[r2SCAN+rVV10] Mo(110) with one threefold-site O atom per two top-layer Mo atoms (2×1 periodicity), surface O atom (bonded to 3 Mo, and to Ru of the adsorbate; 0.1 Å above the adsorbate-free surface's top heavy atom) beside reacted (benzene)(1,3-cyclohexadiene)ruthenium (split into C6H8Ru (on Mo and O) and C6H6 (with no bond to the surface)), adsorbed at an areal density of 0.89/nm² (remark: other products may be lower): distance from O to its nearest bonded Mo neighbour = 2.02 angstrom, maximum O–Mo bond length = 2.23 angstrom, oxygen–ruthenium bond distance to the adsorbate = 2.13 angstrom